Ge3 Pt1 Sr1 in I4mm / r2SCAN meta-GGA / density of states N(E) averaged over approximately EF ± 0.4 eV: 0.304 states/eV per atom
In4 S1 Se1 Te2 in Cm, nanosheet, 1-layer-thick film / PBEsol+D3 (remark: doubtful: it includes the strain energy of another functional's geometry) / formation energy from the elements: -0.31 eV atom⁻¹
AgCuNiSn in Pmn21 / DFT (PBE) / calculated bandgap energy: 0.00 eV
TiVO4 in Pmn21, (100) surface, 7.3 Å film / MACE-MPA-0 (machine-learned potential) / surface energy γ: 1.23 J m⁻²
Cu3Au-type VPt3 (111), slab thickness = 13.6 Å / DFT (PBE) / WF: 5.23 eV
Ge2 Hf1 Si2 Ti1 (100) in C2, slab thickness = 8.8 Å / PET-OMat-S (machine-learned potential) / surface energy γ: 1.40 J m⁻²
rutile vanadium dioxide in P4_2/mnm / DFT (PBE) / lattice constant a: 4.582 Å / cell parameter along the c axis: 2.839 Å; vs expt.: a = 4.54 Å (rutile, X-ray diffraction)
GaAlN2 in P3m1, (11-20) surface, 6.3 Å film / DFT (PBE) / surface energy γ: 1.87 J m⁻²
ordered AlAs0.5P0.5 in P-4m2, Te-for-P substitution, on 1 of 8 sublattice sites / DFT-LDA (remark: doubtful: it includes the strain energy of another functional's geometry) / substitutional energy: 1.34 eV
Mo3 S5 Se3 W1 in Cm, Re-for-Mo substitution (site 1 of 3), on 1 of 6 sublattice sites / PBE+D3(BJ) / substitutional energy: 1.72 eV
TaVMo8Ge3Si3 in C2 / r2SCAN meta-GGA / volume: 14.6 Å³ per atom
HfNb2TiO8 in Cmm2 / DFT (PBE) / volume: 11.9 Å³ per atom
Al1 B1 N2 (010) in Pmc2_1, slab thickness = 5.0 Å / HSE06 hybrid DFT / valence band maximum below the vacuum level: 6.90 eV
ordered ZnS0.5Se0.5 in P3m1, In-for-Zn substitution (next to 1 S and 3 Se), on 1 of 18 sublattice sites / HSE06 hybrid DFT (remark: doubtful: the k-mesh, or the interpolation on it, may be too coarse) / calculated largest eigenvalue gap in the neighborhood of the Fermi level: 1.889 eV
ordered Ta0.5Nb0.5N in Imm2, Ti-for-Ta substitution, on 1 of 9 sublattice sites / SevenNet-l3i5 (machine-learned potential) / substitutional energy: -0.82 eV
Br1 C1 Y1 in C2/m / PBE+D3(BJ) / formation energy from the elements: -1.28 eV atom⁻¹